Simulation summary

crystal, symmetry, functional, remark, energy of mixing from GeSi2O6 and SnSi2O6 in the C2 structure [meV/atom]
monoclinic SnGeSi₄O₁₂, C2, PBE+D3, doubtful: it includes the strain energy of another functional's geometry, 3.299